Simulation summary

compound, symmetry, system, method, remark, result, expt.
Cd2AlIn3S8, R-3m, -, r2SCAN+rVV10, -, hole effective mass (harmonic mean over directions) 1.224 m₀, -
Hf4Mo3, "C2/m, #12", -, r2SCAN meta-GGA, -, average DOS within approximately ±0.2 eV of the Fermi level 1.080 states/eV per atom, -
zinc-blende CdSe, F-43m, "+2.4% biaxial strain in the (110) plane, other dimensions held", DFT (PBEsol), -, hole effective mass (harmonic mean over directions) 0.116 m₀; strain energy 10.73 meV/atom; mean in-plane stress σ_∥ (positive = tensile) 2.580 GPa, unstrained CdSe (P63mc): hole mass 0.6 m_e (density-of-states)
Cu2GeSb2Sr, "P-3m1, #164", under biaxial strain of +2% in the (0001) plane, optB88-vdW, -, average DOS within approximately ±0.2 eV of the Fermi level 0.138 states/eV per atom, -
Cd5HgSSe5, "R3, #146", -, PET-MAD-S 1.6 (machine-learned potential), -, bulk modulus K 49 GPa, -
BaCuO2, Cmmm, -, DFT (PBEsol), -, atomic volume 15 Å³ per atom, -
NbCoSi, Imma, -, optB88-vdW, -, average DOS within approximately ±0.2 eV of the Fermi level 0.781 states/eV per atom, -
Ga4PS4Sb3, "Cm, #8", -, BEEF-vdW, doubtful, hole effective mass (harmonic mean over directions) 0.551 m₀, -
CuZn7, "Fmmm, #69", under biaxial strain of -3% in the (010) plane, HSE06 hybrid DFT, -, calculated bandgap 0.0 eV, -
HfCrN, P4/nmm, +2% uniaxial strain along [001], r2SCAN+rVV10, -, average DOS within approximately ±0.2 eV of the Fermi level 0.454 states/eV per atom; strain energy 4.966 meV/atom; uniaxial stress (tension positive) 7.226 GPa, -
MnNiSSe, "Pmm2, #25", -, DFT-LDA, -, average DOS within approximately ±0.2 eV of the Fermi level 0.584 states/eV per atom; mean Fermi speed 2.918 10⁵ m/s, -
GeIr2Mn, "Fm-3m, #225", -, optB88-vdW+SOC, -, magnetic moment 1.2 Bohr magnetons per atom, -